First-principles data

Ag2ZnSiS4 (space group Pc); r2SCAN, from the elastic constants; v_L (polycrystal): 4.65 km s⁻¹; polycrystalline transverse sound velocity: 2.17 km s⁻¹; elastic Debye temperature: 263 K
CuHgMn2O6 (space group No. 12); r2SCAN+U, from the elastic constants; v_L (polycrystal): 4.18 km s⁻¹; polycrystalline transverse sound velocity: 2.49 km s⁻¹; elastic Debye temperature: 291 K